r2SCAN molecular dynamics predicts that the recoil ejection of HfF from the surface of hydroxylated monoclinic HfO2(001), with 7.6 bridging OH per nm², then modified (added HF: 0.9 per nm²) (single 18.02 eV recoil event, entire HfF fragment knocked perpendicularly away from the surface, initially held by 6 Hf–O bonds with its Hf atom 1.90 Å lower than the highest atom, lateral cell area 1.06 nm², 0 K) (remark: may be off, as the trajectory didn't conserve energy well) has a gain in potential energy (at 115.82 fs) of 8.87 eV, a gain in potential energy (at 140.09 fs) of 9.10 eV, a gain in potential energy (at 163.88 fs) of 9.49 eV, a gain in potential energy (at 188.2 fs) of 9.76 eV, a gain in potential energy (at 215.06 fs) of 10.80 eV and a gain in potential energy (at 243.98 fs) of 10.82 eV.